Crystal & System & Method & Net magnetic moment [μB per atom] \\
\hline
Ba$_{2}$CoN$_{2}$ & thin (001)-oriented layer, about 13 Å thick (on the ordered crystal's own axes), with P for the outermost N & r²SCAN & 0.58 \\